First-principles data

With r²SCAN+rVV10, we obtain for Cs2DyCl5 in Pnma a b-axis hole mass m_h,b of 1.9 m_e, a hole effective mass along the c axis of 5.4 m_e and a m*_h,a of 9.8 m_e. Calculations on SiPN₃ in #4 with r2SCAN yield a hole effective mass perpendicular to the ab plane of 1.0 m_e, a b-axis hole mass m_h,b of 2.4 m_e and a m*_h,a of 5.1 m_e. Calculations on NaCaHoBr₆ in #163 with r²SCAN+rVV10 yield an in-plane (ab) hole effective mass of 6.5 m_e and a hole effective mass along the c axis of 0.75 m_e. With r²SCAN+rVV10, we obtain for CaLaAgSe₂S in #63 a hole effective mass along the c axis of 0.96 m_e, a m*_h,a of 0.98 m_e and a b-axis hole mass m_h,b of 1.8 m_e. With r2SCAN, we obtain for Ba₂YCu₅S₆ in #12 a b-axis hole mass m_h,b of 0.50 m_e, a m_h* (9° from c*) of 1.6 m_e and a hole eff. mass (9° from a) of 3.4 m_e. Calculations on La₂Se₂S in #36 with r²SCAN+rVV10 yield a b-axis hole mass m_h,b of 0.35 m_e, a m*_h,a of 1.4 m_e and a hole effective mass along the c axis of 2.4 m_e. Calculations on C₁₇H₁₆BrNO₃S in #2 with r²SCAN+rVV10 yield an effective mass of holes in the [110] direction of 4.1 m_e and a hole effective mass m_h* at 11° to the [101] axis of 31 m_e. Calculations on C9H20Cl2O4Ti in P-1 with r²SCAN+rVV10 yield a hole effective mass m_h* at 11° to the [11̄1̄] axis of 6.9 m_e, a hole eff. mass (13° from a) of 17 m_e and a hole effective mass m_h* at 3° to the [011̄] axis of 38 m_e. With r²SCAN+rVV10, we obtain for Cu2InGaTe2Se2 in C2 a m*_h,a of 0.35 m_e, a b-axis hole mass m_h,b of 0.67 m_e and a hole effective mass perpendicular to the ab plane of 1.1 m_e. Calculations on gunningite (ZnSO₄·H₂O) with r2SCAN yield a hole band mass in a direction inclined at 7° to [001] of 1.7 m_e, a b-axis hole mass m_h,b of 1.9 m_e and a m_h* (7° from a*) of 12 m_e. With r²SCAN+U, we obtain for BaCoTeO₅ in #15 a m_h* (4° from a*) of 6.6 m_e and a b-axis hole mass m_h,b of 14 m_e. With r2SCAN, we obtain for Li4GeSiO6 in C2 an effective mass of holes in the [101] direction of 1.5 m_e, a b-axis hole mass m_h,b of 2.2 m_e and a hole effective mass m_h* at 2° to the [101̄] axis of 5.0 m_e. With r²SCAN+U, we obtain for Ni₃Mo₂O₈(TeO₃) in #12 a m_h* (14° from c*) of 2.6 m_e and a b-axis hole mass m_h,b of 9.4 m_e. Calculations on Na₂UPu₂Se₆ in #12 with r²SCAN+rVV10 yield a m*_h,a of 0.76 m_e, a b-axis hole mass m_h,b of 2.3 m_e and a hole effective mass perpendicular to the ab plane of 18 m_e. Calculations on Tl₂AgCaBr₅ in #36 with r²SCAN+rVV10 yield a hole effective mass along the c axis of 1.6 m_e, a m*_h,a of 1.9 m_e and a b-axis hole mass m_h,b of 44 m_e. With r2SCAN, we obtain for Ca3Pa2MgP6 in C2/m a b-axis hole mass m_h,b of 2.3 m_e, a hole eff. mass (9° from a) of 2.4 m_e and a m_h* (9° from c*) of 4.5 m_e. Calculations on MnV₃(PO₄)₄ in #6 with r²SCAN+U yield a m*_h,a of 3.4 m_e and a b-axis hole mass m_h,b of 3.7 m_e. Calculations on Ba₃LuB₉O₁₈ in #176 with r2SCAN yield an in-plane (ab) hole effective mass of 4.5 m_e and a hole effective mass along the c axis of 19 m_e. With r2SCAN, we obtain for CaRuF6 in R-3 an in-plane (ab) hole effective mass of 16 m_e and a hole effective mass along the c axis of 11 m_e. With r2SCAN, we obtain for CaEu(OH)₂I₂ in #8 a b-axis hole mass m_h,b of 23 m_e. Calculations on C₂₀H₂₈N₂O₄ in #2 with r²SCAN+rVV10 yield an effective hole mass along a direction 3 degrees from the crystallographic b axis of 1.7 m_e, a m_h* (3° from a*) of 5.2 m_e and a hole effective mass perpendicular to the ab plane of 41 m_e. Calculations on Cs2KCd2Cl7 in I4/mmm with r²SCAN+rVV10 yield an in-plane (ab) hole effective mass of 1.4 m_e. With r2SCAN, we obtain for Ce2(CN2)NCl in Cmmm a b-axis hole mass m_h,b of 24 m_e and a hole effective mass along the c axis of 31 m_e. With r2SCAN, we obtain for RaLaZnRuO6 in Cm a m_h* (10° from a*) of 7.0 m_e, a b-axis hole mass m_h,b of 10 m_e and a hole band mass in a direction inclined at 10° to [001] of 12 m_e. Calculations on K₃AgMg₂F₉ in #12 with r2SCAN yield a b-axis hole mass m_h,b of 2.5 m_e. Calculations on CsRb3Br4 in Cmmm with r²SCAN+rVV10 yield a hole effective mass along the c axis of 2.7 m_e, a m*_h,a of 2.9 m_e and a b-axis hole mass m_h,b of 4.4 m_e. Calculations on KGd₂AgS₄ in #63 with r2SCAN yield a m*_h,a of 0.40 m_e, a hole effective mass along the c axis of 1.6 m_e and a b-axis hole mass m_h,b of 8.3 m_e. With r2SCAN, we obtain for Na₂ThTeO₆ in #148 an in-plane (ab) hole effective mass of 1.9 m_e and a hole effective mass along the c axis of 1.6 m_e. Calculations on Na4ZnTeO6 in C2 with r2SCAN yield a hole effective mass m_h* at 17° to the [101] axis of 8.5 m_e, a b-axis hole mass m_h,b of 11 m_e and a hole effective mass m_h* at 15° to the [101̄] axis of 14 m_e. Calculations on MnPa₂S₆ in #58 with r²SCAN+rVV10 yield a b-axis hole mass m_h,b of 3.2 m_e, a m*_h,a of 12 m_e and a hole effective mass along the c axis of 21 m_e. Calculations on Rh₂S₂IBr in #8 with r²SCAN+rVV10 yield a b-axis hole mass m_h,b of 0.80 m_e, a hole eff. mass (4° from a) of 1.8 m_e and a m_h* (4° from c*) of 3.3 m_e. With r²SCAN+U, we obtain for perovskite SrUO₃ a hole effective mass along the c axis of 2.6 m_e, a b-axis hole mass m_h,b of 3.6 m_e and a m*_h,a of 3.8 m_e.